Calculated properties

W3Se3S2Te (space group Cm) by r2SCAN+D3(BJ) -> volume 20 Å³/atom
IrCoNi4Al6 (space group I4mm) by OFR2 -> volume 12 Å³/atom
MoTa4Zr (space group Amm2) by GGA-PBEsol -> volume 18 Å³/atom
Hg3ZnS4 (space group Amm2) by SOGGA11 -> volume 27 Å³/atom